Calculated properties

SCAN+rVV10 predicts that UAuAs2 [P4/nmm] (remark: doubtful: it includes the strain energy of another functional's geometry) has an E<sub>form</sub> of -0.4 eV atom⁻¹.
SevenNet-l3i5 (machine-learned potential) predicts that orthorhombic intermetallic Sr<sub>3</sub>Pd<sub>3</sub>Ga<sub>2</sub>Sn [Amm2] has an atomic volume of 24 Å³/atom.
MACE-MPA-0 (machine-learned potential) gives trigonal iron silicide (Fe<sub>2</sub>Si) [P-3m1] (-1% biaxial strain in the (0001) plane) an atomic volume of 11 Å³/atom.
LDA+U predicts that GdI3O9 [P21/c] has a maximum local spin moment of 6.862 Bohr magnetons.
GLLB-SC predicts that hexagonal Al<sub>4</sub>SiC<sub>4</sub> [P6<sub>3</sub>mc] (at 4.5 GPa) has a CBM effective mass of 0.35 m₀.
WC gives monoclinic La<sub>3</sub>AsS<sub>3</sub> [P2<sub>1</sub>/m] (+0.8% uniaxial strain along [001]) a computed energy gap of 0.2 eV.
DFT-PBEsol gives orthorhombic intermetallic RuCuCo [Pmm2] a reflectance R at λ = 589 nm of 72.66 %, an index of refraction n for 589 nm light of 3.284, an imaginary refractive index (589 nm) of 5.449, an index of refraction n for 193 nm light of 1.096 and an imaginary refractive index (193 nm) of 2.195.
DFT (LDA) gives monoclinic TiSnS<sub>2</sub>Se<sub>2</sub> [C2/m] an E<sub>form</sub> of -0.9 eV atom⁻¹.
mBJ predicts that tetragonal intermetallic CsSrBi [P4/nmm] (at 1 GPa) has a CBM effective mass of 0.25 m₀.
hybrid DFT (HSE06) gives rhombohedral lead zinc sulfide (PbZn<sub>3</sub>S<sub>4</sub>) [R3m] (on the lattice of PbZn3Se4) a computed energy gap of 1.4 eV.
v2-sregTM gives tetragonal rubidium rhodium oxide (Rb<sub>3</sub>RhO<sub>4</sub>) [I4/mmm] (-3% uniaxial strain along [100], other dimensions held) a density of states within about 0.2 eV of the Fermi energy of 0.332 states/eV per atom, a spin polarization ratio near the Fermi energy of 99.56 % and a maximum local spin moment of 0.913 Bohr magnetons.
DFT-PBEsol predicts that chalcopyrite AgAlS<sub>2</sub> (-1% biaxial strain in the (100) plane) has an elastic strain energy of 0.938 meV/atom and an average in-plane normal stress (+ tensile, − compressive) of -0.668 GPa.